- CaMn2O3 (Cmmm): r²SCAN+rVV10 net spin moment 1.27 Bohr magnetons per atom
- Mg5HgS4Se2 (P3m1), -1.5% biaxial strain in the (11-20) plane: r²SCAN CBM effective mass 0.26 m0
- ZrTi5Ga2O2 (Amm2): HISS calculated VBM–CBM gap 0.00 eV
- C2H6Zn (P2_1/c), at 2 GPa: HSE06+BSE binding energy of the lowest zero-momentum exciton 1.072 eV, EX (lowest bright state) 4.935 eV, refractive index at 589 nm including excitonic effects 1.971